First-principles data

According to r2SCAN+D3(BJ), Cl substituting for S (next to 3 Sn) in TiSnS2Te2 [P3m1] (1 in 8) has a density of states within about 0.4 eV of the Fermi level of 0.447 states/eV per atom.
According to DFT-PBEsol, a neutral missing copper atom (v_Cu) (8-fold site) in Al4 Cu3 Ni1 [Pmmm, orthorhombic] (32-atom supercell) has a density of states within about 0.4 eV of the Fermi level of 0.217 states/eV per atom.
At the DFT-r2SCAN level, hafnium on the tantalum site (Hf_Ta) in Si2 Ta1 [P3112, trigonal] (substitution level 1/9) shows a density of states within about 0.4 eV of the Fermi level of 0.266 states/eV per atom.
At the DFT (LDA) level, Cd1 Ni1 Ti1 [P-62m, hexagonal] shows a density of states within about 0.4 eV of the Fermi level of 0.943 states/eV per atom.
According to DFT-PBE, In substituting for Mg (site 2 of 2) in Mg6AlSn [P-6m2] (1 in 18) has a density of states within about 0.4 eV of the Fermi level of 0.426 states/eV per atom.
At the GFN1-xTB (tight binding) level, a neutral missing silicon atom (v_Si) in Ge1 Si1 [C2/c, monoclinic] (32-atom supercell) shows a density of states within about 0.4 eV of the Fermi level of 0.314 states/eV per atom.
According to DFT-PBE, Mo3 Si2 Zr3 [R32, rhombohedral] (-2% in-plane biaxial strain, (0001)-oriented (pseudocubic {111})) has a density of states within about 0.4 eV of the Fermi level of 0.972 states/eV per atom.
At the DFT-PBEsol level, a neutral missing carbon atom (v_C) (next to 6 Hf) in C3 Hf2 Ta1 [P-3m1, trigonal] (24-atom supercell) shows a density of states within about 0.4 eV of the Fermi level of 0.236 states/eV per atom.
According to DFT-r2SCAN, In [Im-3m, cubic] has a density of states within about 0.4 eV of the Fermi level of 0.458 states/eV per atom, an elastic constant C11 of 35.82 GPa, an elastic constant C12 of 43.12 GPa and an elastic constant C44 of 5.68 GPa.
At the PBE+D3(BJ) level, S3 Ta1 Te1 W1 [P3m1, trigonal] shows a density of states within about 0.4 eV of the Fermi level of 0.396 states/eV per atom.
At the DFT-PBE level, Co1 In1 Ni1 Zr2 [Cmmm, orthorhombic] shows a density of states within about 0.4 eV of the Fermi level of 0.737 states/eV per atom.
According to DFT-PBE, Hf1 O8 Ta1 Ti2 [Cmm2, orthorhombic] (remark: doubtful) has a density of states within about 0.4 eV of the Fermi level of 0.329 states/eV per atom and a spin polarisation near the Fermi level of 67.09 %.
According to DFT (LDA), Al1 Sc1 [R-3m, rhombohedral] (biaxially strained by +4.5% in the (111) plane) has a density of states within about 0.4 eV of the Fermi level of 0.607 states/eV per atom.
At the DFT-PBE level, Ge1 Mo1 Si3 W1 [P4mm, tetragonal] shows a density of states within about 0.4 eV of the Fermi level of 0.165 states/eV per atom.
According to DFT-r2SCAN, WC-type TaC has a density of states within about 0.4 eV of the Fermi level of 0.718 states/eV per atom and a highest zone-centre vibration of the computed cell of 533.0 cm⁻¹.
According to LAK, neutral carbon at an interstitial site (C_i) in hcp Os (36-atom supercell) has a density of states within about 0.4 eV of the Fermi level of 0.510 states/eV per atom.
According to DFT-PBE, a neutral N vacancy (site 3 of 3) in Ti2TaN3 [P-3m1] (48-atom cell) has a density of states within about 0.4 eV of the Fermi level of 0.417 states/eV per atom.
According to optB88-vdW, a neutral missing silicon atom (v_Si) (next to 4 Hf and 4 Si) in C49 HfSi2 (30-atom supercell) has a density of states within about 0.4 eV of the Fermi level of 0.255 states/eV per atom.
According to DFT-PBE, Ba substituting for La in tetragonal LaC2 [I4/mmm] (1 in 8) has a density of states within about 0.4 eV of the Fermi level of 0.326 states/eV per atom.
According to DFT-PBE, CuPt-ordered In2AsSb has a density of states within about 0.4 eV of the Fermi level of 0.066 states/eV per atom.
According to DFT-PBEsol, Ni1 Ru1 [P4/mmm, tetragonal] has a density of states within about 0.4 eV of the Fermi level of 1.372 states/eV per atom, a Drude plasma energy (mean over directions) of 7.538 eV, a Drude plasma energy (in the basal plane) of 7.782 eV, a Drude plasma energy (along c) of 7.024 eV, a resistivity times mean free path, ρλ (mean over directions) of 4.380 10⁻¹⁶ Ω m² and a resistivity times mean free path, ρλ (in the basal plane) of 4.280 10⁻¹⁶ Ω m².
At the PBE+D3(BJ) level, a neutral missing selenium atom (v_Se) in 1T-PtSe2 [P-3m1, trigonal] (27-atom supercell) shows a density of states within about 0.4 eV of the Fermi level of 0.341 states/eV per atom.
At the DFT-PBEsol level, a neutral missing nitrogen atom (v_N) in Ga2 N1 P1 [P3m1, trigonal] (36-atom supercell) shows a density of states within about 0.4 eV of the Fermi level of 0.154 states/eV per atom.
At the DFT (LDA) level, Hf substituting for Zr (site 3 of 3) in Zr3WTiC5 [R3m] (16.7% Hf) shows a density of states within about 0.4 eV of the Fermi level of 0.253 states/eV per atom.